Calculated properties

antifluorite Na2O(111) grown on cubic AlP(111)A was studied in r²SCAN+rVV10 with HSE06 band edges, where its valence band offset Ev(Na2O) − Ev(AlP) equals -2.84 eV and its conduction band offset Ec(Na2O) − Ec(AlP) equals -1.51 eV.